DFT results

r²SCAN predicts that the (0 1 0) facet of SrW$_2$O$_6$ (C2/m) (t$_{film}$ = 8.8 Å) has an ionization energy of 6.14 eV. LC-ωPBE gives tin replacing selenium in rocksalt MgSe (Fm$\bar{3}$m) (site fraction 1/27) (remark: doubtful) a calculated widest gap near the Fermi level of 4.880 eV and a calculated gap between filled and empty levels of 4.880 eV. Experimentally, undoped MgSe (zinc blende, F-43m) has a band gap of 4.05 eV (300 K). GGA-PBEsol gives CsPrCdSe$_3$ (Cmcm) a formation energy of -1.34 eV per atom. r²SCAN gives antimony replacing arsenic in CeNiAs (P$\bar{6}$m2) (site fraction 1/8) (remark: doubtful: it includes the strain energy of another functional's geometry) a substitution energy of 0.80 eV.